Relaxed structures from a DFT study of the reaction Cl* + AlMe2* → AlMe2Cl (ligand's removal by a reducing agent's fragment; following AlMe2Cl → AlMe2* + Cl*; the grafted Al is bonded to four Ta of the surface) on bare Ta(110)

They can include metastable forms and reference structures, such as a clean host or a free molecule. Learned potentials proposed many of the starting structures, and made any amorphous part.

A slab (AlC2ClH6Ta64), relaxed in r2SCAN+rVV10 with the first 32 atoms held:
74
Lattice="11.4097 0 0 -3.8032 10.7572 0 0 0 25" pbc="T T F"
Ta 0.951 1.345 6
Ta 3.803 1.345 6
Ta 6.656 1.345 6
Ta 9.508 1.345 6
Ta 0 4.034 6
Ta 2.852 4.034 6
Ta 5.705 4.034 6
Ta 8.557 4.034 6
Ta -0.951 6.723 6
Ta 1.902 6.723 6
Ta 4.754 6.723 6
Ta 7.606 6.723 6
Ta -1.902 9.412 6
Ta 0.951 9.412 6
Ta 3.803 9.412 6
Ta 6.656 9.412 6
Ta 0 0 8.329
Ta 2.852 0 8.329
Ta 5.705 0 8.329
Ta 8.557 0 8.329
Ta -0.951 2.689 8.329
Ta 1.902 2.689 8.329
Ta 4.754 2.689 8.329
Ta 7.606 2.689 8.329
Ta -1.902 5.379 8.329
Ta 0.951 5.379 8.329
Ta 3.803 5.379 8.329
Ta 6.656 5.379 8.329
Ta -2.852 8.068 8.329
Ta 0 8.068 8.329
Ta 2.852 8.068 8.329
Ta 5.705 8.068 8.329
Ta 0.94 1.346 10.629
Ta 6.656 1.346 10.635
Ta 3.79 1.357 10.633
Ta -0.001 4.033 10.636
Ta 2.837 4.034 10.621
Ta 5.704 4.02 10.628
Ta 8.568 4.022 10.641
Ta -1.903 9.419 10.634
Ta 0.935 9.418 10.631
Ta 6.678 9.424 10.621
Ta 9.5 1.331 10.653
Ta -0.949 6.726 10.665
Ta 1.916 6.741 10.716
Ta 4.758 6.715 10.666
Ta 7.616 6.719 10.662
Ta 3.81 9.404 10.676
Ta 5.577 0.079 12.821
Ta 3.815 5.275 12.844
Ta 2.772 0.039 12.893
Ta 8.485 0.002 12.946
Ta 1.866 2.707 12.884
Ta 4.727 2.713 12.905
Ta 7.613 2.661 12.896
Ta 10.462 2.671 12.873
Ta -1.876 5.32 12.875
Ta 6.668 5.314 12.898
Ta -2.771 8.04 12.909
Ta 5.869 8.064 12.94
Ta -0.052 8.156 12.924
Ta 7.608 10.737 12.874
Ta 0.942 5.357 12.962
Ta 2.947 8.1 13.065
H 3.078 10.023 13.929
C 4.623 8.53 14.623
H 5.543 9.235 14.649
Cl 1.316 7.11 14.821
Al 5.18 6.483 15.042
H 4.128 8.769 15.565
C 4.872 6.188 16.949
H 5.13 5.168 17.24
H 3.819 6.347 17.198
H 5.464 6.878 17.556

A slab (AlC2ClH6Ta64), relaxed in r2SCAN+rVV10 with the first 32 atoms held:
74
Lattice="11.4097 0 0 -3.8032 10.7572 0 0 0 25" pbc="T T F"
Ta 0.951 1.345 6
Ta 3.803 1.345 6
Ta 6.656 1.345 6
Ta 9.508 1.345 6
Ta 0 4.034 6
Ta 2.852 4.034 6
Ta 5.705 4.034 6
Ta 8.557 4.034 6
Ta -0.951 6.723 6
Ta 1.902 6.723 6
Ta 4.754 6.723 6
Ta 7.606 6.723 6
Ta -1.902 9.412 6
Ta 0.951 9.412 6
Ta 3.803 9.412 6
Ta 6.656 9.412 6
Ta 0 0 8.329
Ta 2.852 0 8.329
Ta 5.705 0 8.329
Ta 8.557 0 8.329
Ta -0.951 2.689 8.329
Ta 1.902 2.689 8.329
Ta 4.754 2.689 8.329
Ta 7.606 2.689 8.329
Ta -1.902 5.379 8.329
Ta 0.951 5.379 8.329
Ta 3.803 5.379 8.329
Ta 6.656 5.379 8.329
Ta -2.852 8.068 8.329
Ta 0 8.068 8.329
Ta 2.852 8.068 8.329
Ta 5.705 8.068 8.329
Ta 0.94 1.347 10.629
Ta 6.655 1.346 10.636
Ta 3.79 1.357 10.632
Ta -0.002 4.033 10.636
Ta 2.836 4.034 10.62
Ta 5.704 4.02 10.629
Ta 8.567 4.022 10.641
Ta -1.902 9.419 10.634
Ta 0.936 9.419 10.631
Ta 6.679 9.424 10.622
Ta 9.499 1.33 10.654
Ta -0.95 6.725 10.665
Ta 1.917 6.741 10.716
Ta 4.759 6.715 10.667
Ta 7.617 6.719 10.662
Ta 3.81 9.404 10.677
Ta 5.577 0.08 12.819
Ta 3.812 5.275 12.842
Ta 2.772 0.04 12.893
Ta 1.864 2.707 12.884
Ta 4.727 2.712 12.903
Ta 7.612 2.662 12.897
Ta 10.459 2.671 12.872
Ta -1.879 5.321 12.876
Ta 6.667 5.317 12.9
Ta -2.768 8.043 12.909
Ta 5.876 8.064 12.939
Ta -0.051 8.157 12.923
Ta 7.607 10.736 12.874
Ta 4.683 10.755 12.948
Ta 0.94 5.357 12.962
Ta 2.949 8.098 13.067
H 3.076 10.021 13.926
C 4.626 8.544 14.623
H 5.552 9.243 14.642
Cl 1.31 7.112 14.822
Al 5.138 6.496 15.036
H 4.133 8.795 15.563
C 4.857 6.128 16.936
H 4.31 5.193 17.074
H 5.825 6.015 17.434
H 4.312 6.924 17.446

A slab (AlC2ClH6Ta64), relaxed in r2SCAN+rVV10 with the first 32 atoms held:
74
Lattice="11.4097 0 0 -3.8032 10.7572 0 0 0 25" pbc="T T F"
Ta 0.951 1.345 6
Ta 3.803 1.345 6
Ta 6.656 1.345 6
Ta 9.508 1.345 6
Ta 0 4.034 6
Ta 2.852 4.034 6
Ta 5.705 4.034 6
Ta 8.557 4.034 6
Ta -0.951 6.723 6
Ta 1.902 6.723 6
Ta 4.754 6.723 6
Ta 7.606 6.723 6
Ta -1.902 9.412 6
Ta 0.951 9.412 6
Ta 3.803 9.412 6
Ta 6.656 9.412 6
Ta 0 0 8.329
Ta 2.852 0 8.329
Ta 5.705 0 8.329
Ta 8.557 0 8.329
Ta -0.951 2.689 8.329
Ta 1.902 2.689 8.329
Ta 4.754 2.689 8.329
Ta 7.606 2.689 8.329
Ta -1.902 5.379 8.329
Ta 0.951 5.379 8.329
Ta 3.803 5.379 8.329
Ta 6.656 5.379 8.329
Ta -2.852 8.068 8.329
Ta 0 8.068 8.329
Ta 2.852 8.068 8.329
Ta 5.705 8.068 8.329
Ta 3.809 1.339 10.647
Ta 6.669 1.346 10.637
Ta 0.951 1.351 10.628
Ta 9.509 1.35 10.622
Ta -0.003 4.037 10.629
Ta 2.847 4.024 10.613
Ta 5.704 4.028 10.637
Ta -0.965 6.716 10.636
Ta -1.892 9.417 10.643
Ta 8.553 4.036 10.654
Ta 1.909 6.719 10.657
Ta 4.767 6.721 10.673
Ta 7.604 6.722 10.652
Ta 0.958 9.409 10.699
Ta 3.807 9.398 10.667
Ta 6.653 9.408 10.678
Ta 0.011 0.031 12.85
Ta 4.774 10.75 12.835
Ta 2.824 0.036 12.88
Ta 5.735 0.081 12.941
Ta -0.95 2.691 12.873
Ta 1.886 2.692 12.874
Ta 4.763 2.68 12.897
Ta 7.61 2.667 12.898
Ta 3.804 5.35 12.86
Ta -1.874 5.375 12.894
Ta 0.955 5.36 12.877
Ta 6.638 5.359 12.895
Ta -0.065 7.993 12.941
Ta -2.84 8.071 12.85
Ta 2.923 8.002 12.957
Ta 5.711 8.028 13.216
Cl 1.324 9.151 14.742
H 6.555 8.842 15.087
Al 4.628 6.521 15.197
C 5.873 8.131 15.617
H 5.23 8.779 16.22
H 6.548 7.594 16.291
H 3.448 4.972 16.868
C 4.08 5.857 16.953
H 3.515 6.625 17.491
H 4.95 5.599 17.563

A slab (AlC2ClH6Ta64), relaxed in r2SCAN+rVV10 with the first 32 atoms held:
74
Lattice="11.4097 0 0 -3.8032 10.7572 0 0 0 25" pbc="T T F"
Ta 0.951 1.345 6
Ta 3.803 1.345 6
Ta 6.656 1.345 6
Ta 9.508 1.345 6
Ta 0 4.034 6
Ta 2.852 4.034 6
Ta 5.705 4.034 6
Ta 8.557 4.034 6
Ta -0.951 6.723 6
Ta 1.902 6.723 6
Ta 4.754 6.723 6
Ta 7.606 6.723 6
Ta -1.902 9.412 6
Ta 0.951 9.412 6
Ta 3.803 9.412 6
Ta 6.656 9.412 6
Ta 0 0 8.329
Ta 2.852 0 8.329
Ta 5.705 0 8.329
Ta 8.557 0 8.329
Ta -0.951 2.689 8.329
Ta 1.902 2.689 8.329
Ta 4.754 2.689 8.329
Ta 7.606 2.689 8.329
Ta -1.902 5.379 8.329
Ta 0.951 5.379 8.329
Ta 3.803 5.379 8.329
Ta 6.656 5.379 8.329
Ta -2.852 8.068 8.329
Ta 0 8.068 8.329
Ta 2.852 8.068 8.329
Ta 5.705 8.068 8.329
Ta 0.946 1.342 10.627
Ta 3.802 1.334 10.642
Ta 9.505 1.347 10.629
Ta 6.657 1.361 10.635
Ta -0.006 4.031 10.623
Ta -0.948 6.71 10.636
Ta 7.612 6.726 10.636
Ta -1.894 9.409 10.647
Ta 6.663 9.421 10.614
Ta 2.856 4.037 10.678
Ta 5.704 4.036 10.651
Ta 8.554 4.037 10.655
Ta 1.917 6.725 10.669
Ta 4.762 6.711 10.673
Ta 0.958 9.407 10.699
Ta 3.81 9.406 10.658
Ta 1.878 2.666 12.848
Ta 0.962 5.362 12.836
Ta 2.812 0.015 12.882
Ta 8.576 0.004 12.877
Ta 11.403 0.012 12.873
Ta 5.756 0.087 12.94
Ta -0.951 2.687 12.876
Ta 4.753 2.678 12.851
Ta 7.618 2.665 12.894
Ta -1.879 5.38 12.898
Ta 6.666 5.403 12.891
Ta -0.067 8.012 12.941
Ta -2.841 8.063 12.895
Ta 5.73 8.077 12.859
Ta 2.935 8.026 12.959
Ta 3.841 5.391 13.217
Cl 1.31 9.156 14.742
H 3.178 4.435 15.092
Al 4.947 6.883 15.197
C 3.75 5.237 15.621
H 4.441 4.68 16.261
H 2.998 5.713 16.258
H 6.069 8.469 16.872
C 5.442 7.582 16.955
H 5.992 6.828 17.527
H 4.55 7.848 17.531
